Mn$_7$P$_4$ (space group P-6m2) by DFT (PBEsol) => formation energy -0.6 eV/atom
Gd6MoO12 (space group R-3) by DFT (PBEsol) => formation energy -3.3 eV/atom
Fe4GaAl5 (space group P4/mmm) by DFT-LDA (remark: doubtful: it includes the strain energy of another functional's geometry) => formation energy -0.3 eV/atom
IrCs$_4$O$_4$ (space group C2/m) by DFT (PBEsol) => formation energy -1.2 eV/atom
BaRh2In (space group P63/mmc) by PET-OMat-S (machine-learned potential) => formation energy -0.3 eV/atom
Sb$_6$S$_3$Se$_2$Te$_4$ (space group Cm), two-dimensional (2D) nanosheet, 1L nanosheet by DFT-LDA (remark: doubtful: it includes the strain energy of another functional's geometry) => formation energy -0.2 eV/atom
PtSe$_2$ (space group Pa-3) by MACE-MPA-0 (machine-learned potential) => formation energy -0.2 eV/atom
In$_2$Pt$_8$Ni$_5$Fe (space group Fmmm) by r²SCAN+rVV10 (remark: doubtful: it includes the strain energy of another functional's geometry) => formation energy -0.3 eV/atom
Y2ScAu2 (space group P4/mbm) by r2SCAN meta-GGA => formation energy -0.8 eV/atom
Cu$_4$Ag$_5$ (space group P31m) by HSE06 hybrid DFT => formation energy 0.1 eV/atom
Al$_3$Co$_3$VNb$_2$Li$_3$ (space group Cc) by r²SCAN+rVV10 => formation energy -0.1 eV/atom
Ir$_3$ZrY$_2$ (space group P6$_3$/mmc) by DFT-LDA (remark: doubtful: it includes the strain energy of another functional's geometry) => formation energy -0.9 eV/atom